Simulation summary

r2SCAN meta-GGA gives La3Ir2Ga3 [No. 63] a Ga 4s orbital occupancy per atom of 1.2, a mean energy of the filled gallium 4s states measured from the Fermi level of -6.43 eV, a Ga 4p orbital occupancy per atom of 2.0 and a mean energy of the filled gallium 4p states measured from the Fermi level of -2.44 eV.